formula, system, functional, remark, "net impact-induced energy change after slab relaxation, counting departed species at rest and taking the unimpacted slab plus free projectile as zero [eV]"
clean Si(100)-p(2×2) asymmetric-dimer surface after addition of 13.5 F/nm², "one impact of a neutral 25 eV Ne atom, polar angle 0°, aim 0.1 Å from highest Si, trajectory clearing an F at 0.8 Å above the top by 1.30 Å and an F at 0.6 Å above the top by 1.50 Å, T_slab = 0 K", PBEsol on r2SCAN geometries, "not checked against measurements; one trajectory, not a mean", 3.15
clean Cu(100), "one impact of a neutral 50 eV Ar atom, incidence along the surface normal, lateral distance 0.95 Å to one Cu at the top and 1.75 Å to another Cu at the top, slab temperature 0 K", PBEsol on r2SCAN geometries, "not checked against measurements; an atom ended towards the impact's periodic image; one trajectory, not a mean", 2.03
fluorinated m-HfO₂(1̄11) (18.3 F nm⁻²) after 4.6 nm⁻² O → 2 F exchanges, "one impact of a neutral 50 eV Ar atom, polar angle 0°, aim 0.1 Å from highest Hf, trajectory clearing an F at 1.2 Å above the top by 1.35 Å and an F at 1.0 Å above the top by 1.67 Å, T_slab = 0 K", r2SCAN+rVV10 on r2SCAN geometries, "not checked against measurements; a longer run might end differently; one trajectory, not a mean", 3.19
clean TiN(100) surface, "one impact of a neutral 50 eV Ar atom, incident at 30° from the normal, on a line that passes 0.06 Å from N at the top and 1.98 Å from Ti 0.2 Å below the top, slab at 0 K", r2SCAN, "not checked against measurements; one trajectory, not a mean", 4.73